Simulation summary

Q: What does r²SCAN+rVV10 give for CuMn₂InTe₄ (space group I4̄2m)?
A: The magnetization M is 0.00 μB per atom.

Task: estimate the r²SCAN+rVV10 result for CaTa₂F₁₂ (space group P2/m).
Answer: magnetization M 0.00 μB per atom

Q: What does r²SCAN+U give for La₂MnGaO₆ (space group C2/m) (remark: the magnetic order is undecided)?
A: The magnetization M is 0.40 μB per atom.

Task: estimate the DFT-r2SCAN result for FeZn3 (space group P63/mmc).
Answer: magnetization M 0.00 μB per atom

Task: estimate the r²SCAN+rVV10 result for Li₂InSb (space group Fm3̄m).
Answer: magnetization M 0.00 μB per atom

Q: What does r²SCAN+rVV10 give for LaTiSbO (space group P4/nmm)?
A: The magnetization M is 0.00 μB per atom.

Q: What does DFT-r2SCAN give for ZrO2 (space group I4/mmm)?
A: The magnetization M is 0.00 μB per atom.

Q: What does r²SCAN+U give for PbMnO₃ (space group Fd3̄m)?
A: The magnetization M is 0.55 μB per atom.

Task: estimate the r²SCAN+U+rVV10 result for KMnRuBr6 (space group P312) (remark: the magnetic order is undecided).
Answer: magnetization M 0.44 μB per atom

Q: What does r²SCAN+rVV10 give for GeH₄ (space group I4/mmm)?
A: The magnetization M is 0.00 μB per atom.

Q: What does r²SCAN+U+rVV10 give for KMnO₂ (space group C2/m)?
A: The magnetization M is 0.00 μB per atom.

Q: What does DFT-r2SCAN give for PdBi (space group Cmc21)?
A: The magnetization M is 0.00 μB per atom.

Task: estimate the DFT-r2SCAN result for ordered Hg₀.₂₅Cd₀.₇₅O (space group C2).
Answer: magnetization M 0.00 μB per atom

Task: estimate the r²SCAN+rVV10 result for HBO₂ (space group Cc).
Answer: magnetization M 0.00 μB per atom

Task: estimate the DFT-PBE result for RbCuS (space group Cmcm).
Answer: magnetization M 0.00 μB per atom

Q: What does DFT-r2SCAN give for PdCuAu (space group P4/mmm)?
A: The magnetization M is 0.00 μB per atom.

Task: estimate the DFT-r2SCAN result for Cr₃ZnC (space group R3̄m).
Answer: magnetization M 0.00 μB per atom

Task: estimate the r²SCAN+rVV10 result for TiTaS4 (space group P2/m).
Answer: magnetization M 0.00 μB per atom

Q: What does r²SCAN+rVV10 give for PdRuF6 (space group R-3)?
A: The magnetization M is 0.00 μB per atom.

Task: estimate the DFT-PBE result for AgAuF₈ (space group R3̄).
Answer: magnetization M 0.00 μB per atom

Q: What does DFT-r2SCAN give for FeGaN2 (space group I-42d)?
A: The magnetization M is 0.00 μB per atom.

Q: What does r²SCAN+rVV10 give for GeSb₂Te₄ (space group R3m)?
A: The magnetization M is 0.00 μB per atom.

Q: What does DFT-r2SCAN give for CuSbF₆ (space group R3̄)?
A: The magnetization M is 0.00 μB per atom.

Task: estimate the HSE06+D3 result for BiZnO₂Cl (space group P2₁).
Answer: magnetization M 0.00 μB per atom

Task: estimate the DFT-r2SCAN result for SrPd4Si4 (space group P42/nmc).
Answer: magnetization M 0.00 μB per atom

Q: What does DFT-PBE give for Ti₃PdO (space group Pm3̄m)?
A: The magnetization M is 0.15 μB per atom.

Q: What does r²SCAN+rVV10 give for CsReCl5 (space group P4/mmm)?
A: The magnetization M is 0.00 μB per atom.

Q: What does DFT-r2SCAN give for PtCd₃Zn (space group Cmcm)?
A: The magnetization M is 0.00 μB per atom.

Q: What does rev-vdW-DF2 give for TlAuO (space group Fmmm)?
A: The magnetization M is 0.00 μB per atom.

Task: estimate the DFT-r2SCAN result for Mg₂InTaO₆ (space group R3).
Answer: magnetization M 0.00 μB per atom

Q: What does DFT-r2SCAN give for Ba₃LaBi₃ (space group R3c)?
A: The magnetization M is 0.00 μB per atom.

Q: What does DFT-PBE give for Gd6Mg2Zn (space group I4/mmm)?
A: The magnetization M is 5.05 μB per atom.